r2SCAN+rVV10 predicts that the band of the symmetric C-H stretch of CH3 bonded to N (2 modes per cell) at the reacting site before the step O-H* + (O)2Hf(NEtMe)2* → (O)3Hf(NEtMe)* + HNEtMe (earlier: Hf(NEtMe)4 binds at O-H and loses NEtMe as HNEtMe, then the grafted group loses NEtMe as HNEtMe to another O-H) on amorphous SiO2 with 4.1 OH per nm² (1.5 nm² cell) (remark: such values missed their lab check in r2SCAN+rVV10; one small patch, and a learned potential made the glass) has a harmonic wave number of the lowest-energy mode in the band of 2950 cm^-1, a harmonic wave number of the uppermost mode in the band of 2971 cm^-1, a harmonic vibrational frequency for an electric field normal to the surface of 2950 cm^-1 and a harmonic wavenumber ν̃ probed by an in-plane electric field of 2966 cm^-1.